Calculated properties

tetragonal Cu2V3 (space group I4/mmm), at a pressure of 6 GPa
functional: PBEsol
lowest Γ-point phonon frequency excluding acoustic modes (imaginary reported as negative): 158.2 cm⁻¹